DFT results

Q: What does r²SCAN give for LaTeO4F (space group C2/m, monoclinic) (remark: without LO-TO splitting)?
A: The top zone-centre optical mode is 854 cm^-1.

Q: What does r²SCAN+rVV10 give for C6H3Li2N3O7 (space group P2_1, monoclinic) (remark: without LO-TO splitting)?
A: The top zone-centre optical mode is 3196 cm^-1.

Q: What does r²SCAN+rVV10 give for phosphorus heptabromide (space group Pnma, orthorhombic) (remark: without LO-TO splitting)?
A: The top zone-centre optical mode is 479 cm^-1.

Q: What does r²SCAN+U give for BaMo(PO4)2 (space group P-1, triclinic) (remark: without LO-TO splitting)?
A: The top zone-centre optical mode is 1177 cm^-1.

Q: What does r²SCAN give for Ca6ZrS8 (space group Fm-3m, cubic) (remark: without LO-TO splitting)?
A: The top zone-centre optical mode is 304 cm^-1.

In the lab, Cu2O (Pn-3m) shows a highest zone-centre phonon of 79 meV (Γ4- (Γ15-) mode).
Task: estimate the r²SCAN result for dicopper oxide (space group Fd-3m, cubic) (remark: without LO-TO splitting).
Answer: top zone-centre optical mode 691 cm^-1

Task: estimate the r²SCAN result for lanthanum oxyorthosilicate (space group C2/c, monoclinic) (remark: without LO-TO splitting).
Answer: top zone-centre optical mode 946 cm^-1

Q: What does r²SCAN give for La3YTi4O14 (space group R-3m, rhombohedral) (remark: has imaginary modes; without LO-TO splitting)?
A: The top zone-centre optical mode is 735 cm^-1.